Computed values

[rMS-RPBEl] Pt-Ag-Cu compound PtAg2Cu3 in No. 47, (110)-oriented surface, 8.8-Å-thick slab (remark: doubtful: it includes the strain energy of another functional's geometry): surface energy = 1.07 J/m2
[r²SCAN] potassium thallium oxide (KTlO2) in No. 166, (11-20)-oriented surface, 5.2-Å-thick slab: ionization potential = 4.78 eV
[r²SCAN] Sc6Si2C in Fm-3m, Zr substituting for Sc, 1 in 24: substitution energy = 0.15 eV
[LDA] stannite Cu2CdSnSe4 in I-42m, Co substituting for Cu, 1 in 8: total spin magnetic moment of the cell = 0.000 μB, maximum atom-resolved spin moment = 0.000 μB
[HSE12s] yttrium aluminum oxide (YAl3O6) in No. 15, (001)-oriented surface, 10.2-Å-thick slab: theoretical E_gap = 5.57 eV
[GGA-PBEsol] Ga6N3P2As in No. 6, gallium-site zinc (Zn_Ga) (site 4 of 6), substitution level 1/12: substitution energy = 0.41 eV
[r²SCAN+rVV10] Fe-Co-Pd compound Fe5Co4Pd in No. 83, (110)-oriented surface, 9.0-Å-thick slab: magnetic moment = 2.31 μB per atom
[r²SCAN+rVV10] Cs2PbSbH in P21/m, (010) surface, 13.9 Å film: E_vac − E_CBM = 2.62 eV
[PBEsol+SOC] cristobalite-type germanium(IV) oxide in No. 92, neutral germanium vacancy (V_Ge), calculated in a cell of 24 atoms: total spin magnetic moment of the cell = 4 μB, maximum atom-resolved spin moment = 0.794 μB, maximum magnitude of the site-projected orbital moment = 0.001 μB
[MS2] Hf2TiS3Se3 in No. 146 (remark: doubtful: it includes the strain energy of another functional's geometry): enthalpy of formation = -1.45 eV/atom
[PBEsol+D3] indium gallium aluminum selenide (InGa2AlSe4) in No. 156, neutral aluminum-on-selenium antisite (Al_Se) (site 3 of 8), calculated in a cell of 48 atoms (remark: doubtful: the moment doesn't fit the electron count, so bands are partly filled on this k-mesh): theoretical E_LUMO − E_HOMO = 0.000 eV
[rigid-ion Morse (force field)] Ti2SnO6 in P-31m, (11-20) surface, 10.0 Å film: surface energy = 1.67 J/m2
[EV93] zirconium vanadium carbide (Zr3V2C5) in No. 12, neutral carbon vacancy (Vac_C) (next to 1 V and 5 Zr), calculated in a cell of 30 atoms: DOS near EF (about ±0.4 eV) = 0.386 states/eV per atom
[PET-OMat-S (machine-learned potential)] Ni-Au-In-Bi compound Ni3AuInBi in No. 156, neutral nickel vacancy (V_Ni) (next to 3 Au, 3 Bi, 2 In and 6 Ni), 36-atom host supercell, chemical potentials taken from the elemental phases: defect formation energy = -0.73 eV
[r²SCAN] Sc2SiS in Cmcm, Ge substituting for Si, 1 in 8: a-axis lattice constant = 3.815 angstrom, unit-cell parameter b = 20.33 angstrom, length of lattice vector c = 3.706 angstrom, average distance from the impurity site to the 9 nearest atoms = 2.742 angstrom, ΔV_atom/V_atom = 0.386 %
[HSE] CuGa2AsSe2 in No. 36, (110)-oriented surface, 11.9-Å-thick slab: E_vac − E_CBM = 3.78 eV